Crystal, Case, Method, Remark, Result
amorphous 2:3:1 indium-gallium-zinc oxide, "Zn atom (neighbours O at 1.92, 1.99, 2.05 and 2.45 Å; H at 1.72 Å; nearest metal Ga at 2.99 Å; 1.72 Å from the defect) at an O vacancy holding one H (charge 0; as H on metal; the missing O was bonded to 2 In, 1 Ga and 1 Zn; nearest metals In at 2.0 Å, Zn at 2.2 Å, Ga at 2.4 Å, In at 2.9 Å and Ga at 3.5 Å)", HSE06 on r²SCAN geometries, a learned potential made the glass; it may ionize in a larger cell; this form is never the stable one in HSE06, site-projected s spin magnetisation (PAW sphere) 0.003 electrons; p component of the local spin magnetization in the PAW sphere 0.005 electrons; local d spin magnetization in the PAW sphere 0.004 electrons
a-Ga-Zn-O (cation ratio Ga:Zn = 5:1), "Ga atom (neighbours O at 1.83, 1.83, 1.85 and 1.86 Å; nearest metal Ga at 3.01 Å; 4.53 Å from the defect) at an O vacancy holding one H (charge 0; as H on metal; the missing O was bonded to 3 Ga; nearest metals Ga at 1.6 Å, Ga at 1.7 Å, Ga at 2.3 Å, Ga at 3.3 Å and Ga at 3.4 Å)", r²SCAN, a learned potential made the glass; this form is never the stable one in HSE06, site-projected s spin magnetisation (PAW sphere) 0.002 electrons; p component of the local spin magnetization in the PAW sphere 0.002 electrons; local d spin magnetization in the PAW sphere 0.000 electrons
low-density a-InGaZnO4 (ρ = 5.53 g/cm³), "Ga atom (neighbours O at 1.81, 1.82, 1.85 and 1.86 Å; nearest metal Ga at 3.08 Å; 3.98 Å from the defect) at an O vacancy holding one H (charge 0; as H on metal; the missing O was bonded to 1 Ga and 2 Zn; nearest metals Zn at 1.6 Å, Zn at 1.8 Å, Ga at 2.2 Å, Zn at 3.3 Å and Ga at 3.3 Å)", LAK on r²SCAN geometries, a learned potential made the glass; this form is never the stable one in HSE06, site-projected s spin magnetisation (PAW sphere) 0.004 electrons; p component of the local spin magnetization in the PAW sphere 0.005 electrons; local d spin magnetization in the PAW sphere 0.001 electrons
a-Ga-Zn-O (cation ratio Ga:Zn = 1:5), "H atom (neighbours Zn at 1.64 Å (which has 2 O), Zn at 2.25 Å (4 O); nearest O at 2.83 and 2.85 Å) at an O vacancy holding one H (charge 0; as H on metal; the missing O was bonded to 4 Zn; nearest metals Zn at 1.9 Å, Zn at 2.0 Å, Zn at 2.1 Å, Zn at 2.4 Å and Zn at 3.6 Å)", HSE06 on r²SCAN geometries, a learned potential made the glass; this form is never the stable one in HSE06, site-projected s spin magnetisation (PAW sphere) 0.019 electrons